Computed values

Q: What does r2SCAN shifted to the HSE06 gap + spin-orbit coupling give for PbCd(SeO$_3$)$_2$ (R-3, no. 148)?
A: The static index of refraction (electronic only) is 2.06, the electronic dielectric constant is 4.24, the index of refraction at 589 nm is 2.13, the zero-frequency electronic birefringence Δn(0) is 0.122, the Δn(589 nm) is 0.122 and the Abbe's number is 21.

Task: estimate the r2SCAN+U shifted to the HSE06 gap result for hexagonal K$_2$MnF$_6$.
Answer: static index of refraction (electronic only) 1.54, electronic dielectric constant 2.38, index of refraction at 589 nm 1.56, zero-frequency electronic birefringence Δn(0) 0.009, Δn(589 nm) 0.010 and Abbe's number 43

Task: estimate the r2SCAN+rVV10 result for Tl$_4$Er$_3$ScS$_8$ (R-3m, no. 166) (remark: 4f levels left out).
Answer: E_above_hull 6 meV/atom, crystal density 6.84 g/cm³ and ΔH$_f$ (incl. SOC) -1.666 eV atom⁻¹

Q: What does HSE06 give for C$_{15}$H$_8$F$_5$NO$_3$ (P2$_1$, no. 4)?
A: The calculated electronic band gap is 4.42 eV.

Q: What does r2SCAN give for V12PdGe3 (Pmmm)?
A: The ⟨q$_{Bader}$⟩(V) is 0.50 e, the ⟨q$_{Bader}$⟩(Pd) is -1.82 e and the ⟨q$_{Bader}$⟩(Ge) is -1.40 e.

Q: What does r2SCAN give for YScPt$_6$ (P4/mmm, no. 123)?
A: The CIELAB lightness L* is 82, the a* (CIELAB colour) is -4, the CIE b* is -4 and the C* is 5.

Q: What does r2SCAN+rVV10 give for Tl4SBrF (P21/m)?
A: The minimum Tl–F interatomic distance is 2.44 angstrom, the minimum Tl–S interatomic distance is 2.79 angstrom and the minimum Tl–Br interatomic distance is 3.16 angstrom.

Task: estimate the r2SCAN result for Sb$_5$O$_6$(PO$_4$) (P2$_1$2$_1$2$_1$, no. 19).
Answer: phosphorus electric field gradient (V$_{zz}$) 2.14 ×10²¹ V/m² and asymmetry parameter η of the P EFG tensor 0.49